compound, symmetry, case, theory, result
Ta2WO8, Cm, on the lattice of V2WO8, r2SCAN0, calculated electronic band gap 4.4 eV
Pt3Se4Te2, P3m1, +0.8% uniaxial strain parallel to [11-20], LDA, calculated electronic band gap 0.0 eV
Sn4ZnSe5, I4, -, LDA, formation energy from the elements -0.4 eV/atom
RbLiSnCl6, P312, -, r²SCAN, static dielectric constant κ 6
LT-TiPtGe, -, -, PBEsol+DMFT, long-time d-shell moment in the paramagnet (maximum over sites) 0.058 μ_B; largest equal-time local magnetic moment of any d shell 1.573 μ_B
CdIn2SnAs4, I-42m, -, PET-OMAD-S (machine-learned potential), volume per atom 28 Å³ per atom
In5N3As2, C2, -, GGA-PBEsol, volume per atom 20 Å³ per atom
ZrCu5Sb, P4/mmm, -, GGA-PBEsol, formation energy from the elements 0.1 eV/atom